{"formula": "Pb3Al on amorphous Al2O3", "xc": "r2SCAN with HSE06 band edges", "remark": "a learned potential made the glass; doubtful", "Schottky barrier to the valence band [eV]": 4.40}
{"formula": "P63/mmc Ho(10-10) on Fm-3m KF(100)", "xc": "r2SCAN+rVV10", "remark": "this method failed a lab check: work of separation", "work of separation per unit area [J/m2]": 0.740}